Simulation summary

With LAK with a full core hole on r²SCAN geometries, we obtain for an O atom (neighbours Ga at 1.83 Å (which has 4 O), Ga at 1.87 Å (3 O), Zn at 1.90 Å (4 O); 3.48 Å from the defect) at an O vacancy (charge 0; the missing O was bonded to 3 In and 1 Ga; nearest metals In at 1.5 Å, Ga at 1.8 Å, In at 2.6 Å, In at 2.7 Å and Ga at 3.2 Å) in low-density amorphous structure of InGaZnO4 at 5.53 grams per cubic centimetre (1 eV line broadening, absolute energy scale set by the measured peak of ZnO) (remark: not checked against measurements; a learned potential made the glass; includes a lasting rearrangement of the glass) an oxygen K-edge photoabsorption cross section at peak 1 of 3 of 1.07 Mb, an O K-edge absorption cross section at the 2nd of 3 peaks of 1.02 Mb and a maximum cross-section of the 3rd of 3 peaks in the O K-edge absorption spectrum of 0.43 Mb.